DFT results

r2SCAN+rVV10 run on (001)-oriented Se₇Y₄ surface [P-4b2] finished: VBM depth below vacuum = 5.34 eV
the study of adsorption in HSE06+D4 (starting from r2SCAN+rVV10's structures) run on Cu4S3I [P3m1], (11-20) surface, slab: large finished: E_ads of CO (HSE06+D4) = -0.68 eV
phonons alone in r2SCAN, at 300 K run on fluorite-type cobalt disilicide [Fm-3m] finished: electron MFP at 300 K from r²SCAN = 11.0 nm
DFT (r2SCAN) run on CsHNO₂P [R-3] finished: ΔHf = -1.68 eV per atom
r2SCAN, against HSE06's band edges run on X2-yttrium orthosilicate, phosphorus in an interstitial position finished: donor level below the CBM = 2.41 eV, acceptor transition level relative to the valence band maximum = 4.10 eV, min(ET − EV, EC − ET) for the deepest defect level = 3.16 eV
derived from the study of a defect (r2SCAN, against HSE06's band edges), and from the study of self-trapping (r2SCAN, with the carrier's self-interaction removed) run on InO₆Y₃ [R-3], hydrogen in an interstitial position finished: reaction energy for replacement of a hole by a proton = -1.31 eV
DFT (r2SCAN) run on Ba₃NaO₆Sb [R-3c] finished: modulus of elasticity in shear = 44 GPa, Young's modulus E = 113 GPa
DFT (r2SCAN) run on C₃NbZr₂ [Pnma] (remark: 100% if the elements aren't told apart) finished: Wulff area fraction of the main facet family = 67 %